| formula | system | functional | remark | result |
|---|---|---|---|---|
| amorphous Si3N4 with 4.3 NH2 and 4.3 NH per nm² | (cyclopentadienyl)tris(dimethylamido)hafnium adsorbed on a full inhibitor layer of benzotriazole (bound by benzotriazole + NH2* → C6H4N3* + NH3; 3.4 per nm²), 1.16 nm² cell | transition-state theory on HSE06-D3(BJ)//r²SCAN+rVV10 | not checked against measurements; one patch of a glass that a learned potential made; the slab has a lower form; with estimated vibrations | Arrhenius activation energy for molecular desorption (250 °C) 0.70 eV; log10 of the molecular desorption rate constant in s⁻¹ at 150 °C 10.7; log10 of the molecular desorption rate constant in s⁻¹ at 250 °C 12.3 |
| bare Cu(111) surface | RuO4 adsorbed on a full inhibitor layer of iodoethane (bound by EtI → C2H5* + I*; 2.7 per nm²), supercell area of 1.48 nm² | transition-state theory on r²SCAN+rVV10 | not checked against measurements; with estimated vibrations | Arrhenius activation energy for molecular desorption (250 °C) 3.00 eV; log10 of the pre-exponential factor for molecular desorption in s⁻¹ at 250 °C 17.0; log10 of the molecular desorption rate constant in s⁻¹ at 150 °C -18.8; log10 of the molecular desorption rate constant in s⁻¹ at 250 °C -11.9; log10 of the molecular desorption rate constant in s⁻¹ at 350 °C -7.3 |
| bare Co(0001) | HfCl4 adsorbed on a full inhibitor layer of bis(dimethylamino)dimethylsilane (bound by SiMe2(NMe2)2 → SiC6H17N2* + ½ H2; 0.7 per nm²), 1.47 nm² cell | transition-state theory on rev-vdW-DF2//r²SCAN+rVV10 | not checked against measurements; with estimated vibrations | Arrhenius activation energy for molecular desorption (250 °C) 1.97 eV; log10 of the molecular desorption rate constant in s⁻¹ at 150 °C -6.0; log10 of the molecular desorption rate constant in s⁻¹ at 250 °C -1.5; log10 of the molecular desorption rate constant in s⁻¹ at 350 °C 1.5 |
| bare W(110) surface | MoO2Cl2 adsorbed on a full inhibitor layer of acetic acid (bound by AcOH → C2H3O2* + ½ H2; 7.4 per nm²), supercell area of 1.48 nm² | transition-state theory on optB88-vdW//r²SCAN+rVV10 | not checked against measurements; the adsorbed precursor is ionized, so this holds only at about one per cell; with estimated vibrations | Arrhenius activation energy for molecular desorption (400 °C) 0.72 eV; log10 of the molecular desorption rate constant in s⁻¹ at 250 °C 9.4; log10 of the molecular desorption rate constant in s⁻¹ at 400 °C 11.0; log10 of the molecular desorption rate constant in s⁻¹ at 550 °C 12.0 |
| bare TiSi2 (C54) (001) | MoO2Cl2 adsorbed on a full inhibitor layer of (dimethylamino)trimethylsilane (bound by SiMe3(NMe2) → SiC3H9* + C2H6N*; 1.3 per nm²), less one molecule per cell,, supercell area of 1.57 nm² | transition-state theory on r²SCAN+rVV10 | not checked against measurements; the slab has a lower form; with estimated vibrations | Arrhenius activation energy for molecular desorption (400 °C) 5.39 eV; log10 of the pre-exponential factor for molecular desorption in s⁻¹ at 400 °C 17.9; log10 of the molecular desorption rate constant in s⁻¹ at 250 °C -34.1; log10 of the molecular desorption rate constant in s⁻¹ at 400 °C -22.5; log10 of the molecular desorption rate constant in s⁻¹ at 550 °C -15.2 |
| a-SiO2 (4.1 OH/nm²) | methanesulfonic acid adsorbed, supercell area of 1.45 nm² | transition-state theory on optB88-vdW//r²SCAN+rVV10 | not checked against measurements; one patch of a glass that a learned potential made; the slab has a lower form | Arrhenius activation energy for molecular desorption (250 °C) 1.27 eV; log10 of the molecular desorption rate constant in s⁻¹ at 150 °C 3.1; log10 of the molecular desorption rate constant in s⁻¹ at 250 °C 6.0; log10 of the molecular desorption rate constant in s⁻¹ at 350 °C 8.0; log10 of the molecular desorption rate constant in s⁻¹ at 450 °C 9.3 |
| bare Mo(110) surface | MoCl5 adsorbed on a full inhibitor layer of acetone (bound by acetone → C3H5O* + ½ H2; 4.6 per nm²), supercell area of 1.54 nm² | transition-state theory on rev-vdW-DF2//r²SCAN+rVV10 | not checked against measurements; each molecule is taken to wait as the bound ion; the adsorbed precursor is ionized, so this holds only at about one per cell; with estimated vibrations | Arrhenius activation energy for molecular desorption (400 °C) 1.30 eV; log10 of the molecular desorption rate constant in s⁻¹ at 250 °C 4.2; log10 of the molecular desorption rate constant in s⁻¹ at 400 °C 7.1; log10 of the molecular desorption rate constant in s⁻¹ at 550 °C 8.8 |
| amorphous HfO2 with 6.7 OH per nm² | bis(ethylcyclopentadienyl)ruthenium adsorbed, 1.19 nm² cell | transition-state theory on optB88-vdW//r²SCAN+rVV10 | not checked against measurements; crowded by its periodic images; one patch of a glass that a learned potential made | Arrhenius activation energy for molecular desorption (250 °C) 1.43 eV; log10 of the molecular desorption rate constant in s⁻¹ at 150 °C 0.5; log10 of the molecular desorption rate constant in s⁻¹ at 250 °C 3.8; log10 of the molecular desorption rate constant in s⁻¹ at 350 °C 6.0; log10 of the molecular desorption rate constant in s⁻¹ at 450 °C 7.6 |
| a-Al2O3 (7.2 OH/nm²) | TiCl4 adsorbed, supercell area of 1.11 nm² | transition-state theory on rev-vdW-DF2//r²SCAN+rVV10 | not checked against measurements; one patch of a glass that a learned potential made; the slab has a lower form | Arrhenius activation energy for molecular desorption (250 °C) 1.16 eV; log10 of the molecular desorption rate constant in s⁻¹ at 150 °C 4.0; log10 of the molecular desorption rate constant in s⁻¹ at 250 °C 6.6; log10 of the molecular desorption rate constant in s⁻¹ at 350 °C 8.4; log10 of the molecular desorption rate constant in s⁻¹ at 450 °C 9.7 |
| bare Ru(0001) surface | tetraisopropoxohafnium adsorbed on a full inhibitor layer of aniline (bound by aniline → C6H6N* + ½ H2; 1.9 per nm²), supercell area of 1.57 nm² | transition-state theory on r²SCAN+rVV10 | not checked against measurements; with estimated vibrations | Arrhenius activation energy for molecular desorption (250 °C) 2.23 eV; log10 of the pre-exponential factor for molecular desorption in s⁻¹ at 250 °C 21.6; log10 of the molecular desorption rate constant in s⁻¹ at 150 °C -5.0; log10 of the molecular desorption rate constant in s⁻¹ at 250 °C 0.1; log10 of the molecular desorption rate constant in s⁻¹ at 350 °C 3.5 |
| hydroxylated monoclinic ZrO2(-111), with 4.5 bridging OH per nm² | tetrakis(ethylmethylamido)hafnium adsorbed, 1.33 nm² cell | transition-state theory on HSE06-D3(BJ)//r²SCAN+rVV10 | not checked against measurements; includes a rearrangement of the surface | Arrhenius activation energy for molecular desorption (250 °C) 2.45 eV; log10 of the molecular desorption rate constant in s⁻¹ at 150 °C -4.5; log10 of the molecular desorption rate constant in s⁻¹ at 250 °C 1.1; log10 of the molecular desorption rate constant in s⁻¹ at 350 °C 4.9; log10 of the molecular desorption rate constant in s⁻¹ at 450 °C 7.6 |
| a-Ta2O5 (4.7 OH/nm²) | H2O adsorbed on a full inhibitor layer of (dimethylamino)trimethylsilane (bound by SiMe3(NMe2) + H* → SiC3H9* + C2H7N; 3.9 per nm²), supercell area of 1.27 nm² | transition-state theory on r²SCAN+rVV10 | this method missed its lab check on layers' densities and losses; one patch of a glass that a learned potential made; the slab has a lower form | Arrhenius activation energy for molecular desorption (250 °C) 0.67 eV; log10 of the pre-exponential factor for molecular desorption in s⁻¹ at 250 °C 16.4; log10 of the molecular desorption rate constant in s⁻¹ at 150 °C 8.4; log10 of the molecular desorption rate constant in s⁻¹ at 250 °C 9.9; log10 of the molecular desorption rate constant in s⁻¹ at 350 °C 11.0; log10 of the molecular desorption rate constant in s⁻¹ at 450 °C 11.7 |